Calculated properties

Calculations on the gas-phase formation of GeH4 and AlH2Cl from GeH3Cl and AlH3 via ligand exchange with PBE0-D3(BJ)//ωB97X-D3(BJ) (remark: not checked against measurements) yield an activation enthalpy at 298 K (from separated reactants, singlet path) of -15.6 kJ/mol. With harmonic transition-state theory on r²SCAN+rVV10//rev-vdW-DF2, we obtain for the reaction RuCp2* → Ru(Cp)* + (Cp)* on Ru(10-11) (remark: the same calculation in rev-vdW-DF2 missed its lab check on barriers; the saddle is mainly another motion than the bond's breaking) a log10 of the reaction probability per collision from the gas (300 °C) of -0.3. With r²SCAN with semicore states, we obtain for an O atom (bonded to 3 In and 1 Ga at 2.04 to 2.21 Å) in a-InGaO (In:Ga = 3:1) (pristine structure from quench run 6) (remark: such values missed their lab check; a learned potential made the glass) a quadrupole coupling C_Q of ¹⁷O of 1.83 MHz. With rev-vdW-DF2, we obtain for the band of the antisymmetric C-H stretch of CH3 bonded to In (2 modes per cell) at the reacting site after the step InMe3 → InMe2* + Me* on pristine Mo(110) slab (1.1 nm² per periodic cell) (remark: the product may have lower forms) a mean length of the stretching bonds of 1.099 Å. Calculations on the gas-phase dissociative electron attachment e⁻ + MoOCl(OiPr) → MoO(OiPr) + Cl⁻ with CCSD(T)//ωB97X-D3(BJ) (remark: not checked against measurements; some of this molecule's thresholds have a large triples correction) yield a thermochemical threshold energy at 0 K of 0.78 eV. With RPBE on r²SCAN geometries, we obtain for dissolved Ir in ZrC [No. 225] (chemical potentials bounded by the elemental phases or spontaneous vacancy formation, competing compounds not considered) (remark: not checked against measurements) an equilibrium activation energy of diffusion as an interstitial, from its most stable site (Zr-rich) of 4.93 eV and an equilibrium activation energy of diffusion as an interstitial, from its most stable site (C-rich) of 5.81 eV. Calculations on Pt in an interstitial position (Pt_i) in 3C-SiC (q = +2, no scattering by free electrons or holes) with PBEsol (partly with r²SCAN force constants) + T-matrix and Boltzmann transport (remark: the same calculation in r2SCAN missed its lab check on dopants that give free carriers; the defect's scattering is probably a little low; may not be converged in the phonon mesh; rough, as it's largely extrapolated to long waves; from a small supercell, whose images affect the defect strongly) yield a lattice thermal conductivity at 300 K (1e21 defects/cm³) of 30.1 W/(m K). Calculations on the complex formed by N substituting for O and Cu in an interstitial position (N_O–Cu_i) in baddeleyite-type HfO2 (charge +1, spin 1/2, on the O site with 3 Hf at a mean 2.08 Å, about C1 symmetry, nucleus: O with 1 Cu at 1.94 Å and 3 Hf at 2.13 to 2.19 Å, 1.94 Å from the atom with the most spin) with HSE06 yield a net p spin on the atom (in its PAW sphere) of 0.052 electrons. Calculations on a surface Pd atom (bonded to 9 Pd, and to F of the adsorbate; level with the adsorbate-free surface's top heavy atom; one of 8 alike) beside reacted ClF3 (split into Cl (on Pd) and 3 × F (on Pd)) on pristine palladium (111) substrate (coverage 0.95 × 10¹⁴ cm⁻²) with r²SCAN+rVV10 (remark: other products may be lower) yield a shortest bond length Pd-Pd of 2.66 Å, a longest bond length Pd-Pd of 2.84 Å and a bond length Pd-F (to the adsorbate) of 2.20 Å. Calculations on Re5 cluster on Ti(0001) (lowest in energy among the heaped or upright isomers) with PBEsol (remark: the program warned about an electronic state; the slab's magnetism may be an artefact) yield a shortest Re-Re distance within the cluster of 2.37 Å, a shortest distance to a surface Ti atom of 2.36 Å, a net Hirshfeld spin moment on the cluster of 0.0 μB and an adhesion energy against the free cluster frozen in this shape (positive if bound) of 21.04 eV. With r²SCAN with half a core hole, we obtain for an O atom (of a hydroxyl; neighbours In at 2.25 Å (which has 5 O), In at 2.27 Å (5 O), In at 2.51 Å (7 O); H at 0.979 Å; 0.98 Å from the defect) at interstitial H (charge +1; as a hydroxyl; nearest metals Zn at 2.5 Å, In at 2.5 Å, In at 2.8 Å, In at 2.9 Å and Ga at 2.9 Å) in In-Ga-Zn oxide (amorphous, 3:1:2 metal atomic ratio) (broadening of 1 eV, energy axis shifted so the ZnO peak matches experiment) (remark: not checked against measurements; a learned potential made the glass) a peak cross-section of the O K-edge absorption (1st of 3 peaks) of 0.78 Mb, a peak cross-section of the O K-edge absorption (2nd of 3 peaks) of 0.77 Mb and a peak cross-section of the O K-edge absorption (3rd of 3 peaks) of 1.25 Mb. With r²SCAN-D4/SMD//B3LYP-D4, we obtain for the aqueous cleavage of the Zr-O bond of Zr(OH)3-OZr(OH)3 (a cluster model of ZrO2) by HF (4 further explicit waters, etchant at 1 mol/L, a path on which the metal first binds the new group) (remark: this method missed its lab check; includes the metal's uptake of water; the metal may hold too few waters; forms with a further bridge, which can be much lower, were left out) a Gibbs energy of the third intermediate relative to the separated reactants (with the bond whole and a new group other than water on the metal, 25 °C) of -85.3 kJ/mol, a Gibbs energy of the fourth transition state relative to the separated reactants (Zr-O breaks, 25 °C) of -83.0 kJ/mol and a Gibbs energy of the product complex relative to the separated reactants (25 °C) of -108.9 kJ/mol. With B3LYP-D4/C-PCM, we obtain for the first transition structure in the reaction where the OH⁻ anion cleaves the Si–N bond of SiF3–NHSiF3 (a molecular model of silicon nitride) in water (3 further explicit waters, etchant at 1 mol/L, associative path; at this point: Si-O forms and 2 H transfers) a Si-N distance (bond to the leaving group) of 1.694 Å, a magnitude of the imaginary frequency of 1106 cm-1, a Si-O distance (forming bond) of 1.922 Å and an angle between the forming bond and the bond to the leaving group of 91 degrees. Calculations on an ordered alloy with La on 1 of 16 W sites in W [Im-3m] (neutral W15La cell of symmetry Pm-3m) with RPBE yield a mean lattice constant a (of the host's cell) of 3.231 Å. Calculations on the gas-phase ligand exchange HfH2Cl2 + SiH4 → HfH3Cl + SiH3Cl with ωB97X-D3(BJ) yield a Hf-H distance (new bond in the first product) of 1.85 Å, a Hf-H Mayer bond order (new bond in the first product) of 0.97, a Hirshfeld charge on the Hf in the first product of 0.72 e, a Si-Cl distance (new bond in the second product) of 2.05 Å, a Si-Cl Mayer bond order (new bond in the second product) of 1.13 and a Hirshfeld charge on the Si in the second product of 0.34 e. With r2SCAN, we obtain for a Ga atom (neighbours O at 1.85, 1.87, 2.11 and 2.16 Å; H at 1.60 Å; nearest metal Ga at 3.30 Å; 1.6 Å from the defect) at an O vacancy holding one H (charge +1; as H on metal; the missing O was bonded to 2 In and 2 Ga; nearest metals Ga at 1.9 Å, Ga at 2.4 Å, In at 2.4 Å, In at 2.8 Å and In at 3.4 Å) in In-Ga-Zn oxide (amorphous, 2:3:1 metal atomic ratio) (remark: such values missed their lab check; a learned potential made the glass) a quadrupole coupling C_Q of ⁷¹Ga of -26.3 MHz and a field-gradient asymmetry η of 0.81.